Calculated properties

TASK predicts that missing O atom with N added, near the boundary of amorphous La2O3 on amorphous HfO2 (a-HfO2 side of interface 1, d = 0.5 Å) (remark: one site in one model; a metastable level in HSE06; the same calculation in HSE06 missed its lab check) has a defect level (0/-1) above EV of a-La2O3 of 0.20 eV.

r²SCAN gives an O vacancy with added H near the interface of amorphous La2O3 on amorphous SiO2 (2.4 Å into the amorphous La2O3 from interface 1) (remark: one site in one model; the glass itself may hold the carrier; the same calculation in HSE06 missed its lab check) a defect level (+1/0) above EV of a-La2O3 of 3.29 eV.